According to LAK on r2SCAN geometries, an In atom (bonded to 5 O; to 6 O without the defect; 2.54 Å from the defect) at an O vacancy (charge +2; the missing O was bonded to 1 In, 1 Ga and 1 Zn; nearest metals Zn at 2.1 Å, In at 2.5 Å, Ga at 3.0 Å, Ga at 3.1 Å and Ga at 3.5 Å) in amorphous InGaZnO4 quenched at 270 K/ps (remark: such values missed their lab check, which had only other elements; a learned potential made the glass) has a quadrupole coupling C_Q of ¹¹⁵In of 295 MHz.